Simulation summary

ZnInCrS4 (Imma) by r²SCAN → gap slope with pressure 3.7 meV/GPa, calculated gap slope with log volume -0.32 eV, log moment slope with log volume 0.38, hydrostatic bulk modulus 85.0 GPa
FeNi$_5$ (C2/m) by r²SCAN → mean Bader charge (Fe) 0.49 e, mean Bader charge (Ni) -0.10 e
Li$_2$WO$_4$-I by r²SCAN → mean electron effective mass 28.00 electron masses
Ni$_3$GaGe$_3$ (R-3) by r²SCAN → mean Bader charge (Ni) -0.26 e, mean Bader charge (Ga) 0.42 e, mean Bader charge (Ge) 0.12 e